Calculations on copper cobalt germanium sulfide (Cu₂CoGeS₄) in I4̄2m with AK13 (remark: not the ground state) yield a maximum site-projected spin moment of 2.386 μB. With SevenNet-l3i5 (machine-learned potential), we obtain for a substitutional Zr impurity at the Ti site (12-fold site) in Ti₄Ga₂AlGe₅ in C2 (1 of 16 replaced) an energy of substitution of -0.36 eV. Calculations on a neutral Fe-on-Sr antisite in cubic perovskite SrFeO3 in Pm-3m (35-atom cell) with PBEsol yield a density of states N(E) averaged over approximately E_F ± 0.4 eV of 0.336 states/eV per atom, a spin polarisation near the Fermi level of -45.09 %, a total magnetic moment per cell of 27.69 μB and a maximum site-projected spin moment of 3.651 μB. With r2SCAN, we obtain for Pd13Pt2Au18 in C2 (far pair) a density of states N(E) averaged over approximately E_F ± 0.4 eV of 0.682 states/eV per atom. With HSE06, we obtain for Pt substituting for Cu in Ti2Ta2Ru3Cu in R3m (1 in 4) an energy of substitution of -1.11 eV. With PBEsol, we obtain for a substitutional Zn impurity at the Mg site (site 1 of 2) in MgHgS₂ in P1 (1 of 8 replaced) an energy of substitution of 1.24 eV. With HSE06, we obtain for TiIr2RhAl4 in R-3m (remark: not the ground state; doubtful: it includes the strain energy of another functional's geometry) an E_f of -1.02 eV per atom. Calculations on the (100) surface plane of InGa₂Al₂P₅ in I4̄m2 (3.9 Å thick film) with PBEsol yield a theoretical E_g^dir of 1.698 eV.